According to r²SCAN, Mg3MnNi8 in R3m, No. 160 has an E_f of -0.16 eV per atom.
At the r2SCAN+rVV10 level, C8H20Br4N2Pb in P21/c, No. 14 shows an E_f of -0.29 eV per atom.